Computed values

Compound; Space group; System; Theory; Remark; Result; expt.
K3MoO3F3; R3; -; MACE-MPA-0 (machine-learned potential); -; "C44 14.59 GPa; Poisson's ratio νH in the Hill approximation 0.262; polycrystalline longitudinal sound velocity 3.871 km s⁻¹; transverse acoustic velocity vT in polycrystalline form 2.197 km s⁻¹; Debye temperature derived from elastic moduli 274.8 K"; -
YLuAgO2; I4mm; -; DFT-PBEsol; -; E_f -2.47 eV atom⁻¹; -
RuIr7; Fm-3m; -; DFT (LDA); -; E_f -0.02 eV atom⁻¹; -
molybdenum trisulphide (MoS3); Imma; +1% biaxial strain in the (001) plane; CHGNet 0.3.0 (machine-learned potential); -; lowest zone-centre optic mode frequency (negative when imaginary) -171.6 cm⁻¹; -
lead metavanadate (PbV2O6); P-31m; -; DFT-HSE06; doubtful; average electron effective mass 1.69 m₀; -
ZnGa2SnN4; I-4; -; DFT-PBEsol; doubtful; static εr 12.3; -
IrAg7; Fm-3m; +3% biaxial strain in the (001) plane; BEEF-vdW; without LO-TO splitting; highest Γ-point phonon frequency 166 cm⁻¹; -
Y2AuCuGe2; P3m1; -; PET-OMAD-S (machine-learned potential); -; lowest zone-centre optic mode frequency (negative when imaginary) 81.68 cm⁻¹; -
tin(IV) sulfide (SnS2); R-3m; +4.5% uniaxial strain along [1-100]; optB88-vdW; -; "strain energy per atom 13.78 meV/atom; applied uniaxial stress (σ > 0 for tension) 4.083 GPa"; -
MgCdSi2Sb3As; P1; -; Hartree-Fock; -; "Voigt–Reuss–Hill shear modulus 35.26 GPa; polycrystalline Young's modulus (Hill) 87.42 GPa; highest Γ-point phonon frequency of the simulation cell 390.4 cm⁻¹; formation energy referenced to the I-4 phases of MgCdSi2As4 and MgCdSi2Sb4 17.73 meV/atom; Poisson's ratio νH in the Hill approximation 0.240; polycrystalline longitudinal sound velocity 4.830 km s⁻¹"; -
yuanjiangite (AuSn); -; -0.5% uniaxial strain along [11-20]; DFT-PBEsol; doubtful: the k-mesh, or the interpolation on it, may be too coarse; "lowest zone-centre optic mode frequency (negative when imaginary) 53.41 cm⁻¹; λep 0.484; electron MFP at room temperature 10.59 nm"; -
ZrSn5N8; R-3m; -; DFT-HSE06; -; calculated energy band gap 1.77 eV; -
MgLaAgSiGe; C222_1; -; r²SCAN+SOC; -; "near-Fermi-level density of states (DOS, window half-width ≈ 0.4 eV) 0.392 states/eV per atom; formation energy referenced to the I-4m2 phases of MgLaAgSi2 and MgLaAgGe2 2.249 meV/atom"; -
In2Ga2NSb3; Cm; at 3 GPa; BLYP; -; mean atomic volume 27.7 Å^3/atom; -
zinc-blende GaSb; F-43m; +2.4% shear strain between [001] and [110]; DFT-r2SCAN; -; "lowest zone-centre optic mode frequency (negative when imaginary) 220.0 cm⁻¹; average lattice thermal conductivity at room temperature 36.81 W/mK; mean phonon thermal conductivity κph at room temperature, excluding phonon-isotope scattering 37.75 W/mK"; unstrained GaSb (zincblende, F-43m): thermal conductivity = 0.33 W/(cm K)
LiInAs; P-3m1; -; DFT-PBEsol; -; "C44 26.93 GPa; Poisson's ratio νH in the Hill approximation 0.239; polycrystalline longitudinal sound velocity 4.091 km s⁻¹; transverse acoustic velocity vT in polycrystalline form 2.395 km s⁻¹; Debye temperature derived from elastic moduli 279.8 K"; -